Calculated properties

compound, symmetry, functional, polaronic electron mass [mₑ]
Al₂SeO₆, Pnnm, r2SCAN meta-GGA, 1.2